Simulation summary

When OV⁰ in 3C-SiC at (+0.2, +0.2, −1)% strain is calculated with ΔSCF r2SCAN with Berry-phase dipoles, the Stark dipole along z is -0.611 D.